Calculated properties

beta-Ga2O3 (C2/m), vacancy of Ga, charge +2, spin 3/2, on the Ga site with 4 O at a mean 1.84 Å, about C1 symmetry, nucleus: Ga with 6 O at 1.85 to 2.22 Å, part of the defect, 3.5 Å from the atom with the most spin by PBEsol on HSE06 geometries (remark: a lower, rearranged state exists; the state is in doubt; the ground state is unsure; the isotropic part lacks core polarization) => isotropic hf interaction constant a of ⁶⁹Ga -27.9 MHz, Ga-69 dipolar hyperfine constant A_dip (A∥ = A_iso + 2A_dip) -0.26 MHz
wurtzite gallium mononitride (P6₃mc, #186), (V_N + V_Ga) complex, charge +3, spin 3/2, about Cs symmetry, nucleus: Ga with 4 N at 1.93 to 1.95 Å, 1.94 Å from the atom with the most spin, mean of 2 alike by PBEsol on HSE06 geometries (remark: a state with opposed spins is lower; the ground state is unsure; the isotropic part lacks core polarization) => isotropic hf interaction constant a of ⁶⁹Ga -28.4 MHz, Ga-69 dipolar hyperfine constant A_dip (A∥ = A_iso + 2A_dip) -0.59 MHz
monoclinic indium gallium zinc oxide (P2/m, #10), V_In, Ga and Zn ordered in rows, charge -1, spin 1, on the In site with 6 O at a mean 2.19 Å, about C2h symmetry, nucleus: Ga with 5 O at 1.87 to 2.17 Å, 4.8 Å from the atom with the most spin, mean of 4 alike by PBEsol on HSE06 geometries (remark: this charge is never the stable one; the isotropic part lacks core polarization) => isotropic hf interaction constant a of ⁶⁹Ga -5.26 MHz, Ga-69 dipolar hyperfine constant A_dip (A∥ = A_iso + 2A_dip) 0.21 MHz